{"formula": "intermetallic Rh3In3Ga", "sg": "R-3m", "xc": "DFT-r2SCAN", "zz component of the Rh electric-field-gradient tensor in its principal axis system [×10²¹ V/m²]": 2.66, "asymmetry parameter of the electric field gradient at Rh": 0.71, "zz component of the In electric-field-gradient tensor in its principal axis system [×10²¹ V/m²]": 16.1, "asymmetry parameter of the electric field gradient at In": 0.31, "In NQCC (absolute value) [MHz]": 301, "highest In NQR frequency [MHz]": 49.8}
{"formula": "intermetallic Ca3LaSn12", "sg": "P4/mmm", "xc": "DFT-r2SCAN", "zz component of the La electric-field-gradient tensor in its principal axis system [×10²¹ V/m²]": 0.74, "asymmetry parameter of the electric field gradient at La": 0.00, "La NQCC (absolute value) [MHz]": 3.67, "highest La NQR frequency [MHz]": 0.785}